{"formula": "Si(100)-(2×1), with one Cl on each dimer atom", "case": "etch step (*Si)SiCl3 + *Si-Cl → *Si-*Si + SiCl4(g) (SiCl4 leaving, with a neighbour's Cl; once the site has reacted with 2 Cl2), 1.18 nm² cell", "xc": "HSE06-D3(BJ)//r2SCAN+rVV10", "remark": "r2SCAN+rVV10 missed its lab check on desorption; a better way to the gas may need less; includes the strain of a crowded layer", "desorption energy of the product molecule [eV]": 0.29}
{"formula": "hydroxylated (101) face of α-cristobalite (SiO2) bearing 4.9 Q³ silanols per nm²", "case": "etch step (*NH)(*O)2SiF + HF(g) + HF(g) → (*NH)(*O)SiF2 + *OH + HF(g) (HF breaking the Si-O back bond, with a second HF as the proton's relay; NH in place of one of the site's O neighbours), periodic slab with a lateral area of 1.63 nm²", "xc": "HSE06-D3(BJ)//r2SCAN+rVV10 with a CCSD(T) cluster correction", "remark": "not checked against measurements; a better way to the gas may need less", "desorption energy E_des of the volatile product [eV]": 0.47}